Calculations on one impact of a neutral 5 eV H atom on clean monoclinic HfO₂(1̄11) surface (incident along the normal, on a line that passes 0.80 Å from O 1.2 Å below the top and 1.59 Å from Hf 1.2 Å below the top, slab at 0 K, depths below the host's highest atom, negative above it) with r²SCAN molecular dynamics (remark: the total energy wasn't well conserved; one trajectory, not a mean) yield a gain in potential energy (at 14.6 fs) of 1.50 eV, a gain in potential energy (at 17.1 fs) of 1.35 eV, a gain in potential energy (at 31.1 fs) of 4.13 eV, a gain in potential energy (at 46.7 fs) of 2.33 eV, a gain in potential energy (at 87.5 fs) of 2.40 eV and a gain in potential energy (at 152.1 fs) of 2.01 eV.
With PBEsol on r²SCAN geometries, we obtain for Fe diffusion via vacancies in ZrSi₂ (space group Cmcm, no. 63) (on Zr's site, paired with a vacancy of Zr, axes c < a < b) (remark: not checked against measurements; may not be converged with the cell's size) a solute-vacancy binding energy (positive if they attract) of 0.72 eV.
Calculations on the Fe_Ga–Li_Ga center in hexagonal GaN (charge -2, spin 5/2, about Cs symmetry, nucleus: Ga with 4 N at 1.93 to 1.96 Å, 3.21 Å from the atom with the most spin, mean of 2 alike) with PBEsol on HSE06 geometries (remark: the isotropic part lacks core polarization) yield an isotropic ⁶⁹Ga hyperfine coupling a of 11.9 MHz and an axial ⁶⁹Ga hyperfine coupling b (A∥ = a + 2b) of 1.00 MHz.
With r²SCAN ΔSCF on r²SCAN+rVV10 geometries, we obtain for a surface Si atom (bonded to 3 N, and to N of the adsorbate; 0.2 Å below the adsorbate-free surface's top heavy atom) beside intact adsorbed SiMe3(NHSiMe3) on bare β-Si3N4(0001) (coverage 0.67 per nm²) (remark: its lab check passed, but had no case like this; the surface is metastable, as it has a lower form; at best metastable, as a reacted form is lower) a core-level Si 2p3/2 binding energy (from the vacuum level of the adsorbate-free surface, calibrated to one measured line) of 107.01 eV, a core-level Si 2p3/2 binding-energy shift (relative to the substrate's own line) of 0.20 eV, an initial-state part of the Si 2p3/2 shift (relative to the substrate's own line) of 0.26 eV and a final-state (screening) part of the Si 2p3/2 shift (relative to the substrate's own line) of -0.06 eV.
Calculations on a C atom (in C12H15HfO; bonded to H, 2 C and Hf; one of 8 alike) of the adsorbed product of the step O-Hf(MeCp)2(OMe)* + H2O → O-Hf(MeCp)2(OH)* + MeOH (earlier: Hf(MeCp)2Me(OMe) binds at O-H and loses Me as CH4) on α-cristobalite SiO₂ (101) with silanol number αOH = 4.9 nm⁻² (single silanols) (coverage 0.61 per nm²) with PBEsol ΔSCF on r²SCAN+rVV10 geometries (remark: not checked against measurements; the product may have lower forms) yield a core-level C 1s binding-energy shift (relative to C bonded to H, 2 C and Hf in gaseous Hf(MeCp)2Me(OMe), a mean over 4 such atoms) of 0.42 eV.
Calculations on a Zn atom (bonded to 4 O and 1 H; to 5 O without the defect; 1.69 Å from the defect) at an O vacancy holding one H (charge -1; as H on metal; the missing O was bonded to 1 Ga and 2 Zn; nearest metals Ga at 1.6 Å, Zn at 1.7 Å, Zn at 2.3 Å, Zn at 3.1 Å and Zn at 3.2 Å) in a-In–Ga–Zn–O with cation ratio In:Ga:Zn = 1:1:4 with DFT-r2SCAN (remark: not checked against measurements; a learned potential made the glass; metals trap two of the electrons, and in HSE06 such forms are almost never as stable as charge +1; without the cell's charged background, about 0.2 eV higher per unit of positive charge; with the core hole its sign may differ) yield an initial-state Zn 1s binding-energy shift (relative to its element's mean in the defect-free film) of 0.43 eV and an initial-state Zn 1s binding-energy shift (relative to the same atom without the defect) of 0.29 eV.
With HSE06-D3(BJ)//r²SCAN+rVV10, we obtain for the ligand transfer F* + Al(CH3)3 → CH3* + AlF(CH3)2, which hands CH3 to a top Hf atom (originally bonded to 6 F; already with 2 CH3 in place of as many F) on (100) facet of HfF₄ (1.52 nm² cell) (remark: r2SCAN+rVV10 missed its lab check on barriers; a higher saddle may lie on the way; a lower path may exist; the barrier may be largely the molecule's release from another site; the ligand ends on another atom; the product has a lower form; the saddle covers only part of the step; the saddle may be that of another motion) an overall barrier (largest rise from any state to a later one, desorption included) of 2.63 eV.
Calculations on antipolar orthorhombic (Pbca) HfO₂ doped with 6.25 cat.% Pr, charge-compensated by oxygen vacancies on 1.56% of the O sites (stress-free, one quasi-random Hf30Pr2O63 cell) with DFT-PBEsol (remark: not checked against measurements) yield a shortest edge of the pseudocubic cell of 5.036 Å, a middle edge of the pseudocubic cell of 5.085 Å and a longest edge of the pseudocubic cell of 5.242 Å.